Task: estimate the LAK on r²SCAN geometries result for an O atom (of a hydroxyl; neighbours In at 2.19 Å (which has 6 O), In at 2.21 Å (6 O), In at 2.26 Å (6 O); H at 1.021 Å; 1.02 Å from the defect) at interstitial H (charge +1; as a hydroxyl; nearest metals Ga at 2.5 Å, Ga at 2.6 Å, In at 2.6 Å, In at 2.7 Å and In at 2.7 Å) in amorphous InGaZnO4 quenched at 3 K/ps (remark: such values missed their lab check; a learned potential made the glass).
Answer: quadrupole coupling C_Q of ¹⁷O -3.10 MHz and field-gradient asymmetry η 0.21